Compound	System	Theory	Remark	Result
Ru(0001) with a quarter monolayer of atomic oxygen adsorbed at hcp hollows in a (2×2) arrangement	C atom (bonded to H and 2 C; one of 5 alike) of intact adsorbed PhSH, θ = 0.99 nm⁻²	r²SCAN+rVV10	at best metastable, as a reacted form is lower	bond length C-H 1.08 Å; bond length C-C 1.39 Å; height above the adsorbate-free surface's top heavy atom 3.0 Å
B2 ScRu	-	r²SCAN	not checked against measurements	share of the Fermi surface area (open sheets) 90 %; share of the Fermi surface area (closed hole pockets) 10 %